Formula, Symmetry, Method, Result, experimental value
tetragonal CaCrMg30O32, #123, r2SCAN+U shifted to the HSE06 gap, refractive index at 589 nm (across c) 1.71; refractive index at 589 nm (along c) 1.72, -
RbK2GeSe3, C2/m, r2SCAN+rVV10 shifted to the HSE06 gap, refractive index at 589 nm (at 50° from c) 2.19; refractive index at 589 nm (along b) 2.21; refractive index at 589 nm (at 25° from a) 2.25, -
monoclinic AlNd2O6V, #14, r2SCAN+U shifted to the HSE06 gap, refractive index at 589 nm (nearly perpendicular to the ab plane) 2.02; refractive index at 589 nm (along b) 2.10; refractive index at 589 nm (at 10° from a) 2.11, -
Ba2Sc2O5, C2/c, r2SCAN shifted to the HSE06 gap, refractive index at 589 nm (at 38° from c) 1.89; refractive index at 589 nm (along b) 1.92; refractive index at 589 nm (at 40° from a) 1.96, -
monoclinic CdCl6CsMn, #5, r2SCAN+U+rVV10 shifted to the HSE06 gap, refractive index at 589 nm (at 35° from c) 1.75; refractive index at 589 nm (at 39° from a) 1.97; refractive index at 589 nm (along b) 2.03, -
rhombohedral B2F8LiTl, #148, r2SCAN shifted to the HSE06 gap, refractive index at 589 nm (across c) 1.50; refractive index at 589 nm (along c) 1.49, -
orthorhombic O4SeZn, #62, r2SCAN shifted to the HSE06 gap, refractive index at 589 nm (along a) 1.81; refractive index at 589 nm (along b) 1.84; refractive index at 589 nm (along c) 1.82, -
monoclinic Cd2F8Rh, #12, r2SCAN shifted to the HSE06 gap, refractive index at 589 nm (at 18° from b) 1.68; refractive index at 589 nm (at 34° from a) 1.78; refractive index at 589 nm (at 13° from c) 1.95, -
monoclinic CsHfKS3, #15, r2SCAN+rVV10 shifted to the HSE06 gap, refractive index at 589 nm (nearly perpendicular to the bc plane) 2.05; refractive index at 589 nm (along b) 2.19; refractive index at 589 nm (at 7° from c) 2.25, -
FrSm2CuS4, Cmcm, r2SCAN+rVV10 shifted to the HSE06 gap, refractive index at 589 nm (along a) 2.59; refractive index at 589 nm (along b) 2.46; refractive index at 589 nm (along c) 2.66, -
alpha-B2BaO4, -, r2SCAN shifted to the HSE06 gap, refractive index at 589 nm (across c) 1.65; refractive index at 589 nm (along c) 1.57, "refractive index 1.6749 (α, at 532 nm, in the basal plane), refractive index 1.551 (α, single crystal, at 589.3 nm, along c)"
orthorhombic BiF5K2, #62, r2SCAN shifted to the HSE06 gap + SOC, refractive index at 589 nm (along a) 1.58; refractive index at 589 nm (along b) 1.61; refractive index at 589 nm (along c) 1.61, -